Calculated properties

* ordered Sn0.4Ge0.6Se0.2Te0.8 (010) [Cm, #8], 8.5 Å thin film: GGA-PBE (remark: doubtful: it includes the strain energy of another functional's geometry) surface energy 0.14 J/m²
* Si2GeC [P-4m2], neutral H interstitial, 32-atom cell, from the pure elements: GGA-PBE formation energy E_f 0.66 eV
* tantalum nitride (TaN) [P-62m, #189], (10-10) face, 6.0 Å thin film: GGA-PBE avg. NN distance r_NN 1.984 Å, vertical distance between the film's topmost and bottommost nuclei 4.563 Å, min. internuclear distance 1.924 Å
* ordered In0.5Al0.5Br2 [P-1, #2]: rev-vdW-DF2 cell volume per atom 29.6 Å3/atom
* Pt2Mo-type VNi2, niobium dopant on a vanadium site (Nb_V), 20% Nb doping, -0.5% biaxial strain in the (100) plane: GGA-PBEsol near-Fermi-level density of states (DOS, window half-width ≈ 0.4 eV) 0.848 states/eV per atom
* 1T-TaSe2 [P-3m1, #164], two-dimensional crystal, 2L: LDA (VWN) near-Fermi-level density of states (DOS, window half-width ≈ 0.2 eV) 0.537 states/eV per atom
* orthorhombic MnP (100), 10.4 Å thin film: GGA-PBE work function Φ 4.84 eV
* lead zirconium ruthenium oxide (Pb2ZrRuO6) [I4/m, #87]: MACE-MPA-0 (machine-learned potential) formation enthalpy -1.86 eV/atom
* Au-In compound AuIn2 [Fm-3m, #225]: r2SCAN meta-GGA length of lattice vector a 6.571 Å [experimental value: a = 6.502 Å (fluorite)]
* magnesium cadmium mercury oxide (MgCdHgO3) [Cm, #8]: r2SCAN meta-GGA formation enthalpy -1.42 eV/atom
* GeSb2Te4 [R3m], sheet, 1 layer: HSE06 hybrid DFT (remark: doubtful) E_vac − E_VBM 4.71 eV
* nickel oxide (NiO) [P42/mmc, #131], (101) face, 7.3 Å thin film: RPBE surface energy 0.92 J/m²
* Ge2 Sb1 Sc1 Te5 [P3m1, #156], neutral scandium-site vacancy (V_Sc), calculated in a cell of 36 atoms: rVV10 mean radial displacement of the defect's first coordination shell (positive outward) -0.041 Å, maximum host-atom displacement 0.759 Å
* Zn-Pt compound ZnPt, slab model of the (001) surface, roughly 7 Å in thickness, outermost Pt sites occupied by Al: GGA-PBEsol calculated band-gap energy 0.00 eV
* ordered Ge0.5Si0.5O2 (010) [P21/c, #14], 8.7 Å thin film: PBE0+D3(BJ) calculated band-gap energy 5.42 eV
* Ti3NbAl2C2 [P3m1], neutral Nb interstitial, 32-atom cell, from the pure elements: PET-OMat-S (machine-learned potential) formation energy E_f 3.32 eV
* ordered W0.5Mo0.5O3 [Pmc21, #26], two-dimensional crystal, 3L: rVV10 avg. NN distance r_NN 1.791 Å, thickness excluding van der Waals radii 20.67 Å, mean interlayer distance 7.129 Å
* Fe-Co-Zn compound Fe2CoZn [P4/mmm, #123], chromium dopant on an iron site (Cr_Fe), 25% Cr-doped: r2SCAN meta-GGA near-Fermi-level density of states (DOS, window half-width ≈ 0.4 eV) 0.706 states/eV per atom, electron spin polarization in an energy window around E_F -24.91 %, net magnetic moment of the simulation cell (spin only) 14.48 Bohr magnetons, highest spin moment of any atom 2.910 Bohr magnetons
* indium gallium aluminum arsenide (InGa3Al2As6) [Pm, #6]: GGA-PBEsol cell volume per atom 23.8 Å3/atom
* titanium nickel silicide (TiNiSi2) [Pmn21, #31], (100) face, 5.7 Å thin film: GGA-PBEsol near-Fermi-level density of states (DOS, window half-width ≈ 0.2 eV) 0.749 states/eV per atom
* Ca2PdCd [Amm2]: PET-OMat-S (machine-learned potential) K_0 36 GPa
* lanthanum lutetium oxide (LaLuO3) [P-3m1, #164], neutral lutetium-site vacancy (V_Lu), calculated in a cell of 30 atoms: GGA-PBEsol net magnetic moment of the simulation cell (spin only) 2.998 Bohr magnetons, highest spin moment of any atom 0.244 Bohr magnetons
* rutile IrO2, chromium dopant on an iridium site (Cr_Ir), site fraction 1/8: GGA-PBE near-Fermi-level density of states (DOS, window half-width ≈ 0.4 eV) 0.441 states/eV per atom, electron spin polarization in an energy window around E_F 7.57 %, net magnetic moment of the simulation cell (spin only) 1.524 Bohr magnetons, highest spin moment of any atom 2.495 Bohr magnetons
* strontium silver aluminum antimonide (SrAg2AlSb) [I4mm, #107], (100) face, 4.4 Å thin film: DFT-LDA (remark: doubtful) near-Fermi-level density of states (DOS, window half-width ≈ 0.2 eV) 0.347 states/eV per atom